At the r2SCAN meta-GGA level, Al5In2N4As3 [#8] shows a mean distance from the Al site to its first shell of neighbours of 1.963 Å.